1. bare (110) face of tungsten, reaction AlMe3 → C3H8Al* + H* (by C-H scission; AlMe3 = trimethylaluminium) at a full inhibitor layer of acetic acid (bound by AcOH → C2H3O2* + ½ H2; 7.4 per nm²), less one molecule per cell,, surface cell area 1.48 nm², p = 10 Pa: transition-state theory on r²SCAN+rVV10 (remark: not checked against measurements; assumes that the H is carried off; the inhibitors move aside, over an unknown barrier; with estimated vibrations) lg(r<sub>net</sub> / s⁻¹) per site, competing pathways excluded, T = 150 °C -4.6, lg(r<sub>net</sub> / s⁻¹) per site, competing pathways excluded, T = 250 °C -4.1, lg(r<sub>net</sub> / s⁻¹) per site, competing pathways excluded, T = 350 °C -3.8
2. a-Si<sub>3</sub>N<sub>4</sub> with 4.3 NH<sub>2</sub>/nm² and 4.3 NH/nm², reaction N-H* + MoCl5 → N-MoCl4* + HCl at a full inhibitor layer of CF3COOH (bound by CF3COOH + NH2* → C2O2F3* + NH3; 3.4 per nm²), surface cell area 1.16 nm², p = 10 Pa: transition-state theory on HSE06-D3(BJ)//r²SCAN+rVV10 (remark: not checked against measurements; its edge-sharing tetrahedra may be unusually reactive; one patch of a glass that a learned potential made; the slab has a lower form; with estimated vibrations) lg(r<sub>net</sub> / s⁻¹) per site, competing pathways excluded, T = 250 °C -17.4, lg(r<sub>net</sub> / s⁻¹) per site, competing pathways excluded, T = 400 °C -14.0, lg(r<sub>net</sub> / s⁻¹) per site, competing pathways excluded, T = 550 °C -11.8
3. amorphous SiO<sub>2</sub> with 4.1 OH/nm², reaction O-H* + MoOF4 → O-MoOF3* + HF at a full inhibitor layer of (dimethylamino)trimethylsilane (bound by SiMe3(NMe2) + H* → SiC3H9* + C2H7N; 2.8 per nm²), surface cell area 1.45 nm², p = 10 Pa: transition-state theory on HSE06-D3(BJ)//r²SCAN+rVV10 (remark: not checked against measurements; an unconfirmed saddle; one patch of a glass that a learned potential made; the slab has a lower form; with estimated vibrations) lg(r<sub>net</sub> / s⁻¹) per site, competing pathways excluded, T = 250 °C -12.6, lg(r<sub>net</sub> / s⁻¹) per site, competing pathways excluded, T = 400 °C -10.1, lg(r<sub>net</sub> / s⁻¹) per site, competing pathways excluded, T = 550 °C -8.5
4. amorphous HfO<sub>2</sub> with 6.7 OH/nm², reaction O-H* + MoO2Br2 → O-MoOBr2(OH)*, surface cell area 1.19 nm², p = 10 Pa: transition-state theory on rev-vdW-DF2//r²SCAN+rVV10 (remark: this method missed its lab check on sticking probabilities; one patch of a glass that a learned potential made; the product can fall back, so it assumes a further step that takes 1 s) lg(r<sub>net</sub> / s⁻¹) per site, competing pathways excluded, T = 150 °C -3.0, lg(r<sub>net</sub> / s⁻¹) per site, competing pathways excluded, T = 250 °C -2.9, lg(r<sub>net</sub> / s⁻¹) per site, competing pathways excluded, T = 350 °C -4.5, lg(r<sub>net</sub> / s⁻¹) per site, competing pathways excluded, T = 450 °C -5.8
5. amorphous Al<sub>2</sub>O<sub>3</sub> with 7.2 OH/nm², reaction O-H* + Hf(OiPr)4 → O-Hf(OiPr)3* + iPrOH (Hf(OiPr)4 = tetraisopropoxohafnium), surface cell area 2.22 nm², p = 10 Pa: transition-state theory on r²SCAN+rVV10 (remark: this method missed its lab check on sticking probabilities; a higher saddle may lie on the way; an upper limit; includes a surface proton's move; no saddle was found; one patch of a glass that a learned potential made; the slab has a lower form) lg(r<sub>net</sub> / s⁻¹) per site, competing pathways excluded, T = 150 °C 4.1, lg(r<sub>net</sub> / s⁻¹) per site, competing pathways excluded, T = 250 °C 4.1, lg(r<sub>net</sub> / s⁻¹) per site, competing pathways excluded, T = 350 °C 4.0, lg(r<sub>net</sub> / s⁻¹) per site, competing pathways excluded, T = 450 °C 4.0
6. bare (111) face of copper, reaction [C2H3O2]* + AlMe3 → Me* + [C2H3O2]AlMe2* (AlMe3 = trimethylaluminium) at a full inhibitor layer of acetic acid (bound by AcOH → C2H3O2* + ½ H2; 6.7 per nm²), surface cell area 1.48 nm², p = 10 Pa: transition-state theory on rev-vdW-DF2//r²SCAN+rVV10 (remark: not checked against measurements; from a constrained structure, not a true saddle; the product can fall back, so it assumes a further step that takes 1 s; the top may be a constrained point on the way into the layer; with estimated vibrations) lg(r<sub>net</sub> / s⁻¹) per site, competing pathways excluded, T = 150 °C -2.4, lg(r<sub>net</sub> / s⁻¹) per site, competing pathways excluded, T = 250 °C -2.0, lg(r<sub>net</sub> / s⁻¹) per site, competing pathways excluded, T = 350 °C -2.3
7. TiN(100) (clean surface), reaction Ru(chd)(CO)3 → Ru(chd)(CO)2* + CO* (Ru(chd)(CO)3 = tricarbonyl(1,3-cyclohexadiene)ruthenium) at a full inhibitor layer of butanethiol (bound by BuSH → C4H9S* + ½ H2; 5.6 per nm²), surface cell area 1.78 nm², p = 10 Pa: transition-state theory on optB88-vdW//r²SCAN+rVV10 (remark: not checked against measurements; from a constrained structure, not a true saddle; its electronic state is in doubt; the final products' energy is unknown; the reference layer relaxed to a lower form; with estimated vibrations) lg(r<sub>net</sub> / s⁻¹) per site, competing pathways excluded, T = 150 °C -78.4, lg(r<sub>net</sub> / s⁻¹) per site, competing pathways excluded, T = 250 °C -64.0, lg(r<sub>net</sub> / s⁻¹) per site, competing pathways excluded, T = 350 °C -54.1
8. bare Ru(0001), reaction Hf(NEtMe)4 → C12H31HfN4* + H* (by C-H scission; Hf(NEtMe)4 = tetrakis(ethylmethylamido)hafnium) at a full inhibitor layer of bis(dimethylamino)dimethylsilane (bound by SiMe2(NMe2)2 → SiC6H17N2* + ½ H2; 1.9 per nm²), less one molecule per cell,, 1.57 nm² cell, gas at 10 Pa: transition-state theory on r²SCAN+rVV10 (remark: not checked against measurements; assumes that the H is carried off; with estimated vibrations) lg(r<sub>net</sub> / s⁻¹) per site, competing pathways excluded, T = 150 °C 1.6, lg(r<sub>net</sub> / s⁻¹) per site, competing pathways excluded, T = 250 °C 0.0, lg(r<sub>net</sub> / s⁻¹) per site, competing pathways excluded, T = 350 °C -1.1
9. hydroxylated (-111) surface of monoclinic ZrO<sub>2</sub>, with 4.5 bridging OH groups per nm², reaction [C4H9O]* + Ru(tmm)(CO)3 → [C4H9O]Ru(tmm)(CO)2* + CO (Ru(tmm)(CO)3 = tricarbonyl(trimethylenemethane)ruthenium) at a full inhibitor layer of butanal (bound by butanal + H* → C4H9O*; 3.0 per nm²), surface cell area 1.33 nm², p = 10 Pa: transition-state theory on rev-vdW-DF2//r²SCAN+rVV10 (remark: not checked against measurements; an unconfirmed saddle; the separated products may be too high; with estimated vibrations) lg(r<sub>net</sub> / s⁻¹) per site, competing pathways excluded, T = 150 °C -21.6, lg(r<sub>net</sub> / s⁻¹) per site, competing pathways excluded, T = 250 °C -17.5, lg(r<sub>net</sub> / s⁻¹) per site, competing pathways excluded, T = 350 °C -14.8
10. bare (110) face of molybdenum, reaction MoCp2H2 → C10H11Mo* + H* (by C-H scission; MoCp2H2 = bis(cyclopentadienyl)dihydridomolybdenum) at a full inhibitor layer of butanethiol (bound by BuSH → C4H9S* + ½ H2; 5.9 per nm²), less one molecule per cell,, surface cell area 1.54 nm², p = 10 Pa: transition-state theory on optB88-vdW//r²SCAN+rVV10 (remark: not checked against measurements; assumes that the H is carried off; from a constrained structure, not a true saddle; the inhibitors move aside, over an unknown barrier; the top may be a constrained point on the way into the layer; with estimated vibrations) lg(r<sub>net</sub> / s⁻¹) per site, competing pathways excluded, T = 150 °C -8.6, lg(r<sub>net</sub> / s⁻¹) per site, competing pathways excluded, T = 250 °C -7.1, lg(r<sub>net</sub> / s⁻¹) per site, competing pathways excluded, T = 350 °C -6.1